Within rVV10, Ge2S2SeTe (space group P3m1) is found to have a bulk modulus of 39 GPa.